## HfZr4C5 [I4/mmm], (001) surface
r2SCAN results
γ_surf: 1.70 J m-2

## Tl3AsSe3 (thallium arsenic selenide) [R3m, no. 160], (0001) surface plane
r2SCAN+rVV10 results
γ_surf: 0.32 J m-2